Calculated properties

When CuB2S4O16 (P-1) (at 300 K) is calculated with r2SCAN, the median heat-carrier lifetime in the least thermally conductive direction is 6.1 ps.
We ran r2SCAN on K2AuPO4 (P21/m) (absolute temperature 300 K) and found that its median lifetime of heat-carrying phonons is 7.8 ps.
We ran r2SCAN+U on Ti(SO3)2 (P21/c) (absolute temperature 300 K) and found that its τ_median of heat carriers along the axis of largest κ is 1.6 ps.
When BaB2S3O13 (Pnma) (at 300 K) is calculated with r2SCAN, the τ_median of heat carriers along the axis of largest κ is 2.8 ps.
We ran r2SCAN+U on CsV(SO4)2 (P-3) (absolute temperature 600 K) and found that its median lifetime of heat-carrying phonons is 0.84 ps.
When NaFe(SO4)2 (C2/m) (at 300 K) is calculated with r2SCAN+U, the median heat-carrier lifetime in the least thermally conductive direction is 1.6 ps.
When gillespite-type CaCrSi4O10 (absolute temperature 300 K) is calculated with r2SCAN+U, the τ_median of heat carriers along the axis of largest κ is 1.5 ps.
We ran r2SCAN+U on Ni3Se4O10Cl2 (C2/m) (at 300 K) and found that its median lifetime of heat-carrying phonons is 4.1 ps.
We ran r2SCAN on AgH3C5O3S (P-1) (absolute temperature 300 K) and found that its τ_median of heat carriers along the axis of largest κ is 8.8 ps.
When Ba3Co(CN)3 (P63/m) (at 300 K) is calculated with r2SCAN, the median heat-carrier lifetime in the least thermally conductive direction is 22 ps.
We ran r2SCAN+rVV10 on Ni(SCN)2 (C2/m) (absolute temperature 300 K) and found that its τ_median of heat carriers along the axis of largest κ is 8.4 ps.
We ran r2SCAN+U on RbMo(SO4)2 (P-3) (absolute temperature 300 K) and found that its median heat-carrier lifetime in the least thermally conductive direction is 4.7 ps.
We ran r2SCAN+rVV10 on Pt(NO3)2 (P21/c) (absolute temperature 300 K) and found that its τ_median of heat carriers along the axis of largest κ is 11 ps.
We ran r2SCAN on Na2S2O8 (P-1) (absolute temperature 300 K) and found that its median lifetime of heat-carrying phonons is 2.0 ps.
When CdSO4 (Cmcm) (absolute temperature 300 K) is calculated with r2SCAN, the τ_median of heat carriers along the axis of largest κ is 3.2 ps.
We ran r2SCAN+U on FeH2P2O7 (C2/c) (absolute temperature 600 K) and found that its median lifetime of heat-carrying phonons is 2.3 ps.
We ran r2SCAN on RbLi2Ga2(BO3)3 (P2/c) (absolute temperature 600 K) and found that its median lifetime of heat-carrying phonons is 1.7 ps.
When CaCoSi4O10 (Ccce) (absolute temperature 300 K) is calculated with r2SCAN+U, the τ_median of heat carriers along the axis of largest κ is 0.84 ps.